With r2SCAN meta-GGA, we obtain for Cu2InGaSe2S2 (space group Fmm2, no. 42) (-2.25% uniaxial deformation along [010], cell otherwise fixed) a mean nearest-neighbour distance of 2.334 angstrom, a minimum first-shell coordination distance d_min of Se of 2.397 angstrom and a largest Se–ligand distance in the first coordination shell of 2.570 angstrom. With r2SCAN meta-GGA, we obtain for CsAuCdSe2 (space group Cmme, no. 67) (+1.5% biaxial (001) strain at constant perpendicular cell length) a mean nearest-neighbour distance of 2.754 angstrom, a minimum first-shell coordination distance d_min of Cd of 2.712 angstrom and a largest Cd–ligand distance in the first coordination shell of 2.712 angstrom. Calculations on V2RhSi2 (space group P4/mbm, no. 127) (with the lattice vectors of Ti2RhSi2) with r2SCAN meta-GGA yield a mean nearest-neighbour distance of 2.441 angstrom and an average distance from the V site to its 15 nearest neighbors of 2.912 angstrom. Calculations on InGa3P3Sb (space group Pm) (+2.25% shear strain between [010] and [100]) with HSE06 hybrid DFT yield a mean nearest-neighbour distance of 2.427 angstrom, a minimum first-shell coordination distance d_min of Ga of 2.355 angstrom and a largest Ga–ligand distance in the first coordination shell of 2.590 angstrom. With r2SCAN meta-GGA, we obtain for Al5As3Sb2 (space group Imm2, no. 44) (with the lattice vectors of Ga5As3Sb2) a mean nearest-neighbour distance of 2.490 angstrom and an average distance from the Al site to its 4 nearest neighbors of 2.538 angstrom. With r2SCAN meta-GGA, we obtain for Mg5Se2Te3 (space group I-4m2, no. 119) (with the lattice vectors of Mg5S2Te3) a mean nearest-neighbour distance of 2.640 angstrom and an average distance from the Se site to its 4 nearest neighbors of 2.555 angstrom. With r2SCAN meta-GGA, we obtain for LiCdInSe3 (space group Cm, no. 8) (+2.4% biaxial (001) strain at constant perpendicular cell length) a mean nearest-neighbour distance of 2.605 angstrom, a minimum first-shell coordination distance d_min of Se of 2.563 angstrom and a largest Se–ligand distance in the first coordination shell of 2.724 angstrom. Calculations on Y2SiS (space group P4/mmm) (on the lattice of Y2SiSe) with r2SCAN meta-GGA yield a mean nearest-neighbour distance of 2.896 angstrom and an average distance from the S site to its 6 nearest neighbors of 2.904 angstrom. Calculations on RhPd (space group P4/mmm, no. 123) (with the lattice vectors of RhNi) with r2SCAN meta-GGA yield a mean nearest-neighbour distance of 2.558 angstrom and an average distance from the Pd site to its 12 nearest neighbors of 2.583 angstrom. Calculations on Al2B2P3As (space group P3m1, no. 156) (strained +1.5% in shear between [0001] and [11-20]) with r2SCAN meta-GGA yield a mean nearest-neighbour distance of 2.125 angstrom, a minimum first-shell coordination distance d_min of B of 1.985 angstrom and a largest B–ligand distance in the first coordination shell of 2.150 angstrom. With r2SCAN meta-GGA, we obtain for Ga2AlN2As (space group P3m1, no. 156) (with the lattice vectors of Ga2AlN2P) a mean nearest-neighbour distance of 1.996 angstrom and an average distance from the As site to its 4 nearest neighbors of 2.312 angstrom. Calculations on TaAlB (space group Cmcm) (on the lattice of MoAlB) with r2SCAN meta-GGA yield a mean nearest-neighbour distance of 2.175 angstrom and an average distance from the Ta site to its 6 nearest neighbors of 2.363 angstrom. Calculations on Ag2Ga2SeSTe2 (space group C2, no. 5) (+1% biaxial (001) strain at constant perpendicular cell length) with HSE06 hybrid DFT yield a mean nearest-neighbour distance of 2.497 angstrom, a minimum first-shell coordination distance d_min of Se of 2.451 angstrom and a largest Se–ligand distance in the first coordination shell of 2.789 angstrom. With HSE06 hybrid DFT, we obtain for MgHgS2 (space group P3m1, no. 156) (+2.25% uniaxial deformation along [1-100], cell otherwise fixed) a mean nearest-neighbour distance of 2.509 angstrom, a minimum first-shell coordination distance d_min of S of 2.466 angstrom and a largest S–ligand distance in the first coordination shell of 2.586 angstrom. Calculations on Si5C3 (space group I-42m) (+3% uniaxial strain along [001], other dimensions held) with r2SCAN meta-GGA yield a mean nearest-neighbour distance of 1.986 angstrom, a minimum first-shell coordination distance d_min of C of 1.938 angstrom and a largest C–ligand distance in the first coordination shell of 1.981 angstrom. With r2SCAN meta-GGA, we obtain for CsMgZn3As3 (space group Pmm2, no. 25) (with the lattice vectors of CsCdZn3As3) a mean nearest-neighbour distance of 2.701 angstrom and an average distance from the Mg site to its 9 nearest neighbors of 2.873 angstrom.